| Crystal | Case | Functional | Remark | Result |
|---|---|---|---|---|
| dissociation of adsorbed MoOCl4 into adsorbed MoOCl3 and Cl on CH3-precovered Mo(110) (7.1 CH3 per nm²) | slab area 1.12 × 10⁻¹⁴ cm² per cell | harmonic transition-state theory on rev-vdW-DF2 | this method missed its lab check on clean surfaces' barriers; the barrier may be too high, as the path starts above the reactants' lowest state; the layer rearranges into a higher form than its reference, and a lower one may exist; may be too fast, as any rise to the separated fragments isn't counted | log10 of the probability of reaction per impinging gas molecule at 300 °C, provided the layer does not block it 0.0 |
| reaction Ir(acac)3* → Ir(CH3C(O)CC(CH3)O)(acac)2* + H* on Ir(111) precovered with 5.0 O per nm² | 1.61 nm² cell, acac: acetylacetonate | harmonic transition-state theory on r2SCAN+rVV10//rev-vdW-DF2 | the same calculation in rev-vdW-DF2 missed its lab check on clean surfaces' barriers; any barrier to entering the layer is left out; may be too fast, as any rise to the separated fragments isn't counted | log10 of the probability of reaction per impinging gas molecule at 300 °C, provided the layer does not block it 0.0 |
| reaction Cu(hfac)(vtms)* → Cu(vtms)* + hfac* on Al-terminated θ-CuAl2(001) precovered with 21.9 Cu per nm² | 1.83 nm² cell, hfac: hexafluoroacetylacetonate, vtms: vinyltrimethylsilane, SiC5H12 | harmonic transition-state theory on RPBE//rev-vdW-DF2 | the saddle has no imaginary mode on a rigid slab; the surface itself rearranges; counts from the reactant's rearranged layer; the layer is metastable; may be too fast, as any rise to the separated fragments isn't counted | log10 of the fraction of gas-phase collisions with the surface that lead to reaction at 300 °C -7.3 |
| AlH2I* dissociation to AlHI* + H* on the IrAl(110) surface exposing both Al and Ir | - | harmonic transition-state theory on RPBE//rev-vdW-DF2 | - | log10 of the fraction of gas-phase collisions with the surface that lead to reaction at 300 °C 0.0 |
| dissociation of adsorbed RuO4 into adsorbed RuO3 and O on H-precovered Ru(0001) (11.8 H atoms per nm²) | slab area 1.02 × 10⁻¹⁴ cm² per cell | harmonic transition-state theory on optB88-vdW//rev-vdW-DF2 | the same calculation in rev-vdW-DF2 missed its lab check on clean surfaces' barriers; may be too fast, as any rise to the separated fragments isn't counted | log10 of the probability of reaction per impinging gas molecule at 300 °C, provided the layer does not block it 0.0 |
| reaction Ti(CH3)2Cp2* → Ti(cyclo[CCHCHCHCH])(CH3)2(Cp)* + H* on Si-terminated C54-TiSi2(111) precovered with 17.6 Ti per nm² | slab area 1.82 × 10⁻¹⁴ cm² per cell | harmonic transition-state theory on optB88-vdW//rev-vdW-DF2 | the same calculation in rev-vdW-DF2 missed its lab check on clean surfaces' barriers; the program warned about an electronic state; the barrier may be too low, as DFT didn't follow the whole path; may be too fast, as any rise to the separated fragments isn't counted | log10 of the fraction of gas-phase collisions with the surface that lead to reaction at 300 °C 0.0 |
| N2H4* decomposition to 2 NH2* on the acetylacetonate-covered Rh(111) surface (1.3 ligands/nm²) | 1.57 nm² cell, acac: acetylacetonate | harmonic transition-state theory on RPBE//rev-vdW-DF2 | any barrier to entering the layer is left out | log10 of the probability of reaction per impinging gas molecule at 300 °C, provided the layer does not block it -1.4 |
| SiH3I_ads → SiH3_ads + I_ads on silicon-terminated TaSi2(10-12) | - | harmonic transition-state theory on RPBE//rev-vdW-DF2 | it probably has a faster way to split; the saddle is mainly another motion than the bond's breaking | log10 of the fraction of gas-phase collisions with the surface that lead to reaction at 300 °C -8.2 |
| SiHCl3* dissociation into SiCl3* and H* on the Si-terminated (112) surface of tetragonal MoSi2 with 12.1 preadsorbed O atoms per nm² | slab area 1.24 × 10⁻¹⁴ cm² per cell | harmonic transition-state theory on RPBE//rev-vdW-DF2 | the layer has a lower arrangement that the search missed; the surface itself rearranges; may include a further rebuilding of the surface; only an estimate, as no saddle converged | log10 of the probability of reaction per impinging gas molecule at 300 °C, provided the layer does not block it -18.6 |
| Si2Cl6* → SiCl2SiCl3* + Cl* step on the Ni-terminated δ-Ni2Si(100) slab (axes b < a < c) | - | harmonic transition-state theory on RPBE//rev-vdW-DF2 | the saddle is mainly another motion than the bond's breaking | log10 of the fraction of gas-phase collisions with the surface that lead to reaction at 300 °C -11.9 |
| the reaction SiH2Cl2* → SiHCl2* + H* on Co/Si-terminated CoSi(100) precovered with 20.5 Co per nm² | 1.17 nm² cell | harmonic transition-state theory on optB88-vdW//rev-vdW-DF2 | the same calculation in rev-vdW-DF2 missed its lab check on clean surfaces' barriers; the saddle is mainly another motion than the bond's breaking; further bonds break past the saddle | log10 of the fraction of gas-phase collisions with the surface that lead to reaction at 300 °C 0.0 |
| reaction iPr-dad* → CH3CH(CH3)NCHCHNC(CH3)CH3* + H* on Ni/Si-terminated NiSi(111) | iPr-dad: 1,4-diisopropyl-1,4-diazabutadiene | harmonic transition-state theory on rev-vdW-DF2 | this method missed its lab check on barriers | log10 of the fraction of gas-phase collisions with the surface that lead to reaction at 300 °C 0.0 |
| reaction Ni(CO)4* → Ni(CO)3* + CO* on Al/Ni-terminated NiAl(110) precovered with 4.3 CO per nm² | slab area 0.94 × 10⁻¹⁴ cm² per cell | harmonic transition-state theory on optB88-vdW//rev-vdW-DF2 | the same calculation in rev-vdW-DF2 missed its lab check on clean surfaces' barriers; any barrier to entering the layer is left out; may be too fast, as any rise to the separated fragments isn't counted | log10 of the probability of reaction per impinging gas molecule at 300 °C, provided the layer does not block it -1.6 |